Formula; System; Functional; Remark; Shortest bond from adsorbate F to surface Ir [Å]
ClF3 adsorbed on Ir(111)-(2×2)-O with 0.25 ML O in fcc hollows; molecularly adsorbed at 0.98 per nm²; rev-vdW-DF2; "partly dissociated, with a bond stretched by over 18%; at best metastable, as a reacted form is lower in r2SCAN+rVV10"; 2.07